compound & space group & theory & result \\
\hline
KY$_{2}$MnO$_{5}$ & Immm & r2SCAN+U & spacing between the uppermost valence band and the next one of like spin 1.05 eV \\
AgFe$_{2}$S$_{3}$ & P2$_{1}$/c, No. 14 & r2SCAN & CBM effective mass 2.90 m_0 \\
Ag$_{2}$CuF$_{6}$Mg & P2$_{1}$/c, No. 14 & r2SCAN & convex hull distance ΔE$_{hull}$ 20 meV atom⁻¹; E$_{coh}$ 3.82 eV atom⁻¹; mass density 5.72 g cm⁻³ \\
Y4Ir3Au & P4/mmm & r2SCAN & formation energy from the elements -0.9 eV atom⁻¹ \\